At the vdW-DF-cx level, orthorhombic titanium molybdenum phosphide (TiMoP) in Pmmn, no. 59 shows an electronic density of states near the Fermi level (within about 0.2 eV) of 0.653 states/eV per atom. According to LDA, PtGe in P213 has an electronic density of states near the Fermi level (within about 0.2 eV) of 0.326 states/eV per atom. According to revTPSS, tetragonal calcium iridium aluminum silicide (Ca2Ir2AlSi) in P4mm, no. 99 has an electronic density of states near the Fermi level (within about 0.2 eV) of 0.467 states/eV per atom. According to HISS, tetragonal Ti3InZn2 intermetallic in P4/mmm, no. 123 has an electronic density of states near the Fermi level (within about 0.2 eV) of 0.668 states/eV per atom. At the r2SCAN+rVV10+SOC level, rhombohedral CdGe2As2 in R-3m, no. 166 shows an electronic density of states near the Fermi level (within about 0.2 eV) of 0.234 states/eV per atom. According to r2SCAN, orthorhombic NbVPd8 intermetallic in Cmmm, no. 65 has an electronic density of states near the Fermi level (within about 0.2 eV) of 0.963 states/eV per atom. At the LDA level, trigonal zinc diphosphide in P-3m1, no. 164 shows an electronic density of states near the Fermi level (within about 0.2 eV) of 0.271 states/eV per atom and a Fermi-surface average of vF of 9.764 10⁵ m/s. At the LDA level, tetragonal scandium gold antimonide (ScAu2Sb) in I4/mmm, no. 139 shows an electronic density of states near the Fermi level (within about 0.2 eV) of 0.389 states/eV per atom and a Fermi-surface average of vF of 7.435 10⁵ m/s. According to optB86b-vdW, PdZn3 in P63/mmc has an electronic density of states near the Fermi level (within about 0.2 eV) of 0.293 states/eV per atom. According to PBEsol, orthorhombic titanium molybdenum aluminum nitride (Ti2MoAlN2) in Imm2, no. 44 (at a pressure of 12 GPa) has an electronic density of states near the Fermi level (within about 0.2 eV) of 0.619 states/eV per atom. At the WC level, Ti3Ge in I4/mmm shows an electronic density of states near the Fermi level (within about 0.2 eV) of 0.960 states/eV per atom and a Fermi-surface average of vF of 2.548 10⁵ m/s. At the HSEsol level, cubic barium phosphide (Ba2P) in Fm-3m, no. 225 shows an electronic density of states near the Fermi level (within about 0.2 eV) of 0.462 states/eV per atom and a Fermi-surface average of vF of 5.113 10⁵ m/s. According to LDA, trigonal Ga2Ag2S3Te in P3m1, no. 156 has an electronic density of states near the Fermi level (within about 0.2 eV) of 0.253 states/eV per atom. At the TM level, tetragonal CaY2Cu intermetallic in P4/mmm, no. 123 shows an electronic density of states near the Fermi level (within about 0.2 eV) of 1.144 states/eV per atom and a Fermi-surface average of vF of 2.271 10⁵ m/s. At the EV93 level, hexagonal CaAuBi intermetallic in P63mc, no. 186 shows an electronic density of states near the Fermi level (within about 0.2 eV) of 0.136 states/eV per atom. At the r2SCAN level, cubic ScZrW4 intermetallic in F-43m, no. 216 ((111) in-plane biaxial strain of -1.5%) shows an electronic density of states near the Fermi level (within about 0.2 eV) of 0.649 states/eV per atom, an E(ε) − E(0) of 9.379 meV per atom and an average in-plane stress (σxx + σyy)/2 (tensile > 0) of -5.592 GPa.